r2SCAN predicts that CuZn₂GaS₄ (I-4, no. 82) has an energy relative to the most stable decomposition products of 5 meV/atom.